Calculated properties

r²SCAN predicts that Pd2Pt9Ag [P4/mmm] has an average volume of palladium atoms by Bader partitioning of 13.5 Å3, an average volume of platinum atoms by Bader partitioning of 16.0 Å3 and an average volume of silver atoms by Bader partitioning of 13.2 Å3. r²SCAN predicts that Y6C2SeS3 [C2/m, no. 12] has an average volume of yttrium atoms by Bader partitioning of 14.8 Å3, an average volume of carbon atoms by Bader partitioning of 21.7 Å3, an average volume of selenium atoms by Bader partitioning of 28.5 Å3 and an average volume of sulfur atoms by Bader partitioning of 27.4 Å3. r²SCAN predicts that Mg2SrO3 [Immm, no. 71] has an average volume of strontium atoms by Bader partitioning of 16.2 Å3, an average volume of magnesium atoms by Bader partitioning of 4.7 Å3 and an average volume of oxygen atoms by Bader partitioning of 15.9 Å3. r²SCAN gives Sn2Au [I4/mcm, no. 140] an average volume of gold atoms by Bader partitioning of 23.9 Å3 and an average volume of tin atoms by Bader partitioning of 24.0 Å3. r²SCAN gives Nb4C2SbS [P-6m2] an average volume of niobium atoms by Bader partitioning of 12.8 Å3, an average volume of carbon atoms by Bader partitioning of 11.8 Å3, an average volume of antimony atoms by Bader partitioning of 24.8 Å3 and an average volume of sulfur atoms by Bader partitioning of 19.0 Å3. r²SCAN gives Au3Ca2 [P4/mbm, no. 127] an average volume of calcium atoms by Bader partitioning of 13.5 Å3 and an average volume of gold atoms by Bader partitioning of 29.6 Å3. r²SCAN predicts that SrZn(OH)4·H2O [P-1] has an average volume of strontium atoms by Bader partitioning of 17.4 Å3, an average volume of zinc atoms by Bader partitioning of 11.8 Å3, an average volume of oxygen atoms by Bader partitioning of 17.4 Å3 and an average volume of hydrogen atoms by Bader partitioning of 2.2 Å3. r²SCAN gives Al2CuIr2NiZr2 [P-4m2, no. 115] an average volume of zirconium atoms by Bader partitioning of 12.3 Å3, an average volume of nickel atoms by Bader partitioning of 14.8 Å3, an average volume of iridium atoms by Bader partitioning of 26.8 Å3, an average volume of copper atoms by Bader partitioning of 14.6 Å3 and an average volume of aluminum atoms by Bader partitioning of 7.6 Å3. r²SCAN gives Ga8Au2Ni3 [Cmmm, no. 65] an average volume of nickel atoms by Bader partitioning of 12.9 Å3, an average volume of gold atoms by Bader partitioning of 24.1 Å3 and an average volume of gallium atoms by Bader partitioning of 14.5 Å3. r²SCAN predicts that Nb4Ti3Ba2O18 [P21/c, no. 14] has an average volume of barium atoms by Bader partitioning of 23.4 Å3, an average volume of titanium atoms by Bader partitioning of 7.0 Å3, an average volume of niobium atoms by Bader partitioning of 9.1 Å3 and an average volume of oxygen atoms by Bader partitioning of 13.3 Å3. r²SCAN gives SnRh2Y [Fm-3m, no. 225] an average volume of yttrium atoms by Bader partitioning of 13.2 Å3, an average volume of rhodium atoms by Bader partitioning of 20.1 Å3 and an average volume of tin atoms by Bader partitioning of 18.9 Å3. r²SCAN gives ZnCu2Sr [R-3m, no. 166] an average volume of strontium atoms by Bader partitioning of 21.6 Å3, an average volume of copper atoms by Bader partitioning of 20.4 Å3 and an average volume of zinc atoms by Bader partitioning of 20.1 Å3. r²SCAN predicts that YPd9Ag2 [P4/mmm] has an average volume of yttrium atoms by Bader partitioning of 12.9 Å3, an average volume of palladium atoms by Bader partitioning of 16.6 Å3 and an average volume of silver atoms by Bader partitioning of 15.1 Å3. r²SCAN gives OsPtRbO6 [Imma, no. 74] an average volume of rubidium atoms by Bader partitioning of 27.4 Å3, an average volume of platinum atoms by Bader partitioning of 12.2 Å3, an average volume of osmium atoms by Bader partitioning of 9.5 Å3 and an average volume of oxygen atoms by Bader partitioning of 13.1 Å3. r²SCAN gives Sc5Ge2 [C2/c, no. 15] an average volume of scandium atoms by Bader partitioning of 16.7 Å3 and an average volume of germanium atoms by Bader partitioning of 34.5 Å3. r²SCAN gives AlInNa2F6 [R3, no. 146] an average volume of sodium atoms by Bader partitioning of 8.4 Å3, an average volume of indium atoms by Bader partitioning of 28.6 Å3, an average volume of aluminum atoms by Bader partitioning of 3.0 Å3 and an average volume of fluorine atoms by Bader partitioning of 15.7 Å3.